Computed values

Calculations on monoclinic Bi₂AsS₂ [C2/m] with r²SCAN+D4 yield a G of 22 GPa and a Young modulus of 54 GPa.
Calculations on NdMnO3 [Pnma] with r2SCAN yield a G of 65 GPa and a Young modulus of 173 GPa.
Calculations on rhombohedral Hf₂MnAl₃ [R-3m] with r2SCAN yield a G of 99 GPa and a Young modulus of 233 GPa.
Calculations on rhombohedral NiSi₆₄ [R-3m] with r2SCAN yield a G of 68 GPa and a Young modulus of 165 GPa.